Simulation summary

* Ni₂ZnAs₂ [Pnnm]: r²SCAN+rVV10 ΔHf -0.22 eV per atom
* γ-CuBr [F4̄3m]: r²SCAN ΔHf -0.34 eV per atom; vs experiment: formation enthalpy -104.6 kJ/mol, or -0.5421 eV/atom (sphalerite)
* alpha-PbO2-type TiO₂, spin-unpolarized: r²SCAN ΔHf -3.32 eV per atom; vs experiment: TiO2 (phase not stated): formation enthalpy -944 kJ/mol, or -3.261 eV/atom (298 K)
* Ni2V2O7 [C2/c]: HSE ΔHf -2.10 eV per atom
* Zr₂IrSn [P1̄], spin-unpolarized: r²SCAN ΔHf -0.79 eV per atom
* V₂WO₇ [P1̄]: r²SCAN+U+rVV10 ΔHf -2.27 eV per atom
* TeSO [P1]: r²SCAN+rVV10 ΔHf -0.54 eV per atom
* TiAuGa [F-43m]: r²SCAN ΔHf -0.47 eV per atom
* NbGe6 [P21/c]: r²SCAN ΔHf -0.06 eV per atom
* Ti₃NbAs₅ [C2/m]: r²SCAN+rVV10 ΔHf -0.78 eV per atom
* Li₆ZnV₃O₃H₆F₂₃ [R3]: HSE ΔHf -2.52 eV per atom
* La₃Mg₄Sb₅O₂₁ [P1]: r²SCAN+U ΔHf -2.56 eV per atom
* AgCuZr2N2S2 [Pm]: r²SCAN ΔHf -1.25 eV per atom
* InNbO3 [Fd-3m]: r²SCAN ΔHf -2.28 eV per atom
* BPTeSe3 [R3m]: r²SCAN+rVV10 ΔHf 0.05 eV per atom
* La₃CuO₅ [P2₁/m]: r²SCAN+rVV10 ΔHf -3.17 eV per atom